DFT results

Task: estimate the transition-state theory on ωB97M-V//r2SCAN+rVV10 result for the reaction O-H* + GaMe3 → O-GaMe2* + CH4 (GaMe3 = trimethylgallium) at a full inhibitor layer of butanethiol (bound by BuSH + OH* → C4H9S* + H2O; 3.3 per nm²), less one molecule per cell, on amorphous HfO₂ with 6.7 OH per 100 Å² of surface (1.19 nm² surface unit cell, gas-phase pressure of 10 Pa) (remark: not checked against measurements; one patch of a glass that a learned potential made; with estimated vibrations).
Answer: log10 of the net rate per site in s⁻¹, ignoring competing reactions (150 °C) -2.0, log10 of the net rate per site in s⁻¹, ignoring competing reactions (250 °C) -2.0 and log10 of the net rate per site in s⁻¹, ignoring competing reactions (350 °C) -2.0